Calculated properties

## Ru4GeSi3 (space group R3, No. 146)
LDA results
theoretical smallest direct gap: 0.281 eV

## Hf2TiS3Se3 (space group Cm, No. 8), +1.5% biaxial strain in the (001) plane
r2SCAN+D3(BJ) results
longest distance from Hf to its first shell of neighbours: 2.664 Å
strain normal to the (001) plane: -0.721 %